First-principles data

formula & symmetry & functional & result \\
\hline
IrNiCs$_{2}$O$_{6}$ & #164 & r2SCAN+U & mean atoms-in-molecules (AIM) basin volume for Cs 34.5 Å³; mean atoms-in-molecules (AIM) basin volume for Ni 7.0 Å³; mean atoms-in-molecules (AIM) basin volume for Ir 11.1 Å³; mean atoms-in-molecules (AIM) basin volume for O 14.8 Å³ \\
Ru$_{2}$P & #62 & DFT (r2SCAN) & mean atoms-in-molecules (AIM) basin volume for Ru 13.9 Å³; mean atoms-in-molecules (AIM) basin volume for P 11.7 Å³ \\
In$_{4}$CoBa & #51 & DFT (r2SCAN) & mean atoms-in-molecules (AIM) basin volume for Ba 28.7 Å³; mean atoms-in-molecules (AIM) basin volume for Co 17.1 Å³; mean atoms-in-molecules (AIM) basin volume for In 26.5 Å³ \\
Rh3ZnIn3 & R-3m & DFT (r2SCAN) & mean atoms-in-molecules (AIM) basin volume for Rh 19.0 Å³; mean atoms-in-molecules (AIM) basin volume for Zn 13.9 Å³; mean atoms-in-molecules (AIM) basin volume for In 17.3 Å³ \\
InRhMg$_{2}$ & #123 & DFT (r2SCAN) & mean atoms-in-molecules (AIM) basin volume for Mg 6.0 Å³; mean atoms-in-molecules (AIM) basin volume for Rh 30.1 Å³; mean atoms-in-molecules (AIM) basin volume for In 31.2 Å³ \\
AlGaCoO$_{4}$ & #91 & r2SCAN+U & mean atoms-in-molecules (AIM) basin volume for Co 10.9 Å³; mean atoms-in-molecules (AIM) basin volume for Ga 7.0 Å³; mean atoms-in-molecules (AIM) basin volume for Al 3.2 Å³; mean atoms-in-molecules (AIM) basin volume for O 12.1 Å³ \\
Rb$_{2}$Co(H$_{2}$P$_{2}$O$_{7}$)$_{2}$·2H$_{2}$O & #2 & r2SCAN+U & mean atoms-in-molecules (AIM) basin volume for Rb 27.0 Å³; mean atoms-in-molecules (AIM) basin volume for Co 9.2 Å³; mean atoms-in-molecules (AIM) basin volume for H 1.5 Å³; mean atoms-in-molecules (AIM) basin volume for P 2.9 Å³; mean atoms-in-molecules (AIM) basin volume for O 17.2 Å³ \\
CaKRb$_{2}$Cl$_{5}$ & #71 & r2SCAN+rVV10 & mean atoms-in-molecules (AIM) basin volume for Rb 28.3 Å³; mean atoms-in-molecules (AIM) basin volume for K 26.1 Å³; mean atoms-in-molecules (AIM) basin volume for Ca 12.3 Å³; mean atoms-in-molecules (AIM) basin volume for Cl 37.0 Å³ \\